{"compound": "Ca5AuZn4", "space_group": "P4/mmm", "system": "Sr substituting for Ca (site 2 of 3), 10% Sr", "method": "PBEsol+SOC", "electronic DOS in a window of about ±0.4 eV centered on the Fermi energy [states/eV per atom]": 0.673}